ZrSi3C4 (P-4m2)
functional: DFT-PBEsol
remark: without LO-TO splitting
ω_max(Γ): 831 1/cm

α-cristobalite GeO2 (P41212)
functional: r²SCAN+rVV10
calculated bandgap: 4.13 eV
lab value: GeO2 (rutile, P42/mnm): optical gap 5.35 eV (direct-allowed transition)

Na2LiCe3S6 (C2/m)
functional: hybrid DFT (HSE06)
highest spin magnetic moment among all atomic sites: 0.982 μB
NaCeS2–LiCeS2 mixing energy (R-3m endmembers as reference): 7.003 meV atom⁻¹

LiSr2NSe (P4/mmm)
functional: PET-OMAD-S (machine-learned potential)
lowest q = 0 optical phonon frequency ν_opt (minus sign if imaginary): 58.85 1/cm

fluorite calcium fluoride, +2.25% shear strain between [110] and [001]
functional: DFT (LDA)
lowest q = 0 optical phonon frequency ν_opt (minus sign if imaginary): 271.9 1/cm

Pt2Mo-type MoNi2, -1.5% biaxial strain in the (001) plane
functional: DFT (LDA)
mean density of states in a window of roughly ±0.2 eV centred on EF: 0.697 states/eV per atom
average Fermi velocity: 3.846 10⁵ m/s

Sn3S2Se4 (P-3m1)
functional: HSE06+D3(BJ)
calculated bandgap: 1.41 eV

Cd3Hg2SeTe4 (R3m)
functional: hybrid DFT (HSE06)
calculated direct gap Eg,dir: 0.620 eV
hole effective mass (harmonic mean over directions): 0.128 m_0

AlZrSiN (P6_3mc)
functional: DFT-PBEsol
mean density of states in a window of roughly ±0.2 eV centred on EF: 0.573 states/eV per atom

PdAl2 (Fm-3m)
functional: HSEsol
remark: doubtful
mean density of states in a window of roughly ±0.4 eV centred on EF: 0.348 states/eV per atom

YLi5F8 (I-4m2)
functional: DFT (r2SCAN)
ΔHf: -3.48 eV per atom

YGaAl3N5 (Imm2)
functional: DFT (r2SCAN)
ΔHf: -1.30 eV per atom

Sr2Ga3Al5 (P-4m2)
functional: PET-MAD-S 1.6 (machine-learned potential)
G_Hill: 30.99 GPa
Young's modulus (Voigt–Reuss–Hill average): 78.05 GPa
elastic stiffness c11: 82.64 GPa
elastic stiffness c12: 36.13 GPa
elastic stiffness c13: 35.98 GPa
elastic stiffness c33: 108.9 GPa

Ti3NiPd2Ge3 (Amm2)
functional: r²SCAN-L
mean density of states in a window of roughly ±0.4 eV centred on EF: 0.660 states/eV per atom
TiPdGe–TiNiGe mixing energy (P-62m endmembers as reference): 2.610 meV atom⁻¹

HgBe3S2Se2 (Pmm2), -0.8% biaxial strain in the (001) plane
functional: LAK
calculated direct gap Eg,dir: 1.895 eV

ScLa (P4/nmm)
functional: DFT (LDA)
mean density of states in a window of roughly ±0.2 eV centred on EF: 1.782 states/eV per atom

MgCu2SnSe3Te (Cm)
functional: sX-LDA
calculated direct gap Eg,dir: 1.015 eV

WPd3 (Fmmm)
functional: PBEsol+DMFT
maximum dynamically screened moment of a d shell in the paramagnetic state: 0.022 μB
maximum equal-time d-shell moment: 0.794 μB
quasiparticle mass renormalization: 1.016

PbPtS3Te (P3m1)
functional: HISS
calculated bandgap: 0.00 eV

RbAuF6 (R-3)
functional: vdW-DF-C09
volume per atom: 15.2 Å3/atom

TiAsPO6F2 (P3m1)
functional: rVV10
volume per atom: 13.6 Å3/atom

Ag2P2O7 (C2/m)
functional: DFT-PBEsol
remark: doubtful: the result may have an error that comes from the set-up or the analysis; without LO-TO splitting
ω_max(Γ): 1087 1/cm

InAl2B2N5 (Imm2), -1.5% uniaxial strain along [001]
functional: MACE-MPA-0+D3(BJ) (machine-learned potential)
E_strain: 1.826 meV atom⁻¹
uniaxial normal stress (compression negative): -4.143 GPa

HfO2 (hafnium dioxide) (Pca2_1), -1% uniaxial strain along [010]
functional: PET-MAD-S 1.6 (machine-learned potential)
E_strain: 1.180 meV atom⁻¹
uniaxial normal stress (compression negative): -3.390 GPa

YTeF (Cmcm)
functional: DFT (r2SCAN)
volume per atom: 24.9 Å3/atom

Nb2Mo (P4/mmm)
functional: DFT (r2SCAN)
mean density of states in a window of roughly ±0.4 eV centred on EF: 0.936 states/eV per atom
maximum zone-centre phonon frequency ω_max of the modelled cell: 251.4 1/cm

Mo2S2SeTe (P3m1)
functional: rVV10
lowest q = 0 optical phonon frequency ν_opt (minus sign if imaginary): 23.49 1/cm

HfTi2Ga (P4/mmm)
functional: DFT (r2SCAN)
product of resistivity and electron mean free path along the c direction: 12.09 10⁻¹⁶ Ω m²

ZnHfO3 (R-3)
functional: DFT (r2SCAN)
remark: doubtful: two programs disagree under PBEsol
ΔHf: -2.82 eV per atom

ScAgZn2 (F-43m)
functional: DFT-PBEsol
mean density of states in a window of roughly ±0.2 eV centred on EF: 0.403 states/eV per atom
average Fermi velocity: 5.963 10⁵ m/s
G_Hill: 28.72 GPa
Young's modulus (Voigt–Reuss–Hill average): 78.48 GPa
elastic stiffness c11: 113.1 GPa
elastic stiffness c12: 90.17 GPa

RbNa2H3 (Immm), -0.75% uniaxial strain along [001]
functional: DFT (r2SCAN)
lowest q = 0 optical phonon frequency ν_opt (minus sign if imaginary): 76.47 1/cm

Tl2AsPF8 (C2)
functional: DFT-PBEsol
remark: doubtful: two programs disagree under PBEsol
hole effective mass (harmonic mean over directions): 8.133 m_0